{"compound": "alpha-quartz SiO₂", "space_group": "P3₂21", "system": "substitutional Al on the Si site adjacent to substitutional N on the O site, ground-state structure at each charge state q", "method": "r²SCAN", "remark": "the supercell may bias an open shell's anisotropy; not checked against measurements", "slope of the defect formation energy versus biaxial strain in the (001) plane (tensile positive) for charge state 0 [meV/%]": -65, "dE_f/dε for uniaxial stress ∥ [100] (ε > 0 in tension, q = 0, min. over orientations) [meV/%]": -51, "maximum ∂E_form/∂ε over orientations, uniaxial tension along [100] with lateral relaxation, charge state 0 [meV/%]": 3}